Computed values

Compound, Space group, System, Functional, Remark, E_sol relative to the pure solute element [eV]
tetragonal AlMnFe2, #107, dilute Te solute, r2SCAN, it replaces Al; with a chemical potential of -0.63 eV for the replaced atom, 0.93
tetragonal AlFe7, #139, dilute Zr solute, r2SCAN, it replaces Al; with a chemical potential of -0.83 eV for the replaced atom, 0.65